Computed values

crystal & space group & case & theory & remark & result \\
\hline
Ru & No. 194 & Mo on one Ru site paired with F displaced from the center of a second, vacant Ru site, supercell size: 96 sites & RPBE on rescaled r2SCAN geometries & the same calculation in r2SCAN missed its lab check on indium's pairs in Cu and Ag; may include binding to the vacancy beside F; the interaction reaches far, so further shells and periodic images may matter & binding energy E$_{b}$ in the most energetically favorable arrangement identified (positive values indicate attraction) 0.410 eV \\
one Sr atom on free-standing monolayer 1H-WS2 with O in place of one S of the upper face & - & - & RPBE on r2SCAN+rVV10 geometries & the same calculation in r2SCAN+rVV10 missed its lab check & E$_{ads}$ at the most favorable site, referenced to the isolated atom, positive for binding 0.84 eV; E$_{TS}$ (through-sheet penetration, free atom = 0) 7.62 eV; most favorable site energy, adatom on the perfect sheet as reference -0.60 eV; saddle-point energy for permeation through the sheet, relative to an adatom on the pristine sheet 7.85 eV \\